First-principles data

| Compound | Space group | Method | Frequency of the lowest Γ-point optical mode (negative values denote imaginary frequencies) [cm⁻¹] |
|---|---|---|---|
| Hf$_{2}$Cr$_{3}$Mn intermetallic | R$\bar{3}$m | hybrid DFT (HSE06) | 162.1 |
| W$_{3}$Al$_{4}$ intermetallic | I4/mmm | SevenNet-0 (machine-learned potential) | 52.88 |
| PS2 | C2 | HSE06+D3(BJ) | 41.95 |
| CrB2 | P63/mmc | SevenNet-l3i5 (machine-learned potential) | 72.62 |